First-principles data

An O atom (neighbours Ga at 1.89 Å (which has 5 O), In at 2.08 Å (6 O), In at 2.20 Å (6 O)) in low-density non-crystalline InGaZnO4 (mass density 5.53 g/cm³) (defect-free, melt-quenched sample 1, broadened by 1 eV, energy scale aligned to the experimental peak of ZnO) was studied in LAK with a full core hole on r2SCAN geometries (remark: such values missed their lab check; a learned potential made the glass), where its X-ray absorption onset E_onset at the O K edge (0.25 Mb criterion) equals 531.09 eV, its spectral centroid E_c of the oxygen K-edge absorption in the range 528 to 548 eV equals 538.34 eV, its O K-edge XANES peak energy (peak 1 of 5) equals 532.8 eV, its position of the 2nd of 5 oxygen K-edge absorption peaks equals 534.1 eV, its O K-edge photoabsorption peak location (no. 3 of 5) equals 538.6 eV and its oxygen K-edge absorption peak energy (4th of 5 peaks) equals 540.5 eV.